DFT results

Task: estimate the HISS result for the BaAg4As2(001) surface (P4_2/mnm) (4.3 Å thick film).
Answer: electron affinity 1.70 eV

Task: estimate the r2SCAN result for a substitutional As impurity at the Sb site (site 1 of 4) in In3Ga2PSb4 (Imm2) (1/12 substitution).
Answer: lattice constant a 4.386 Å, lattice constant b 4.400 Å, lattice constant c 31.26 Å, mean distance from the doped site to its 4 nearest neighbours 2.522 Å and change in volume per atom -1.502 %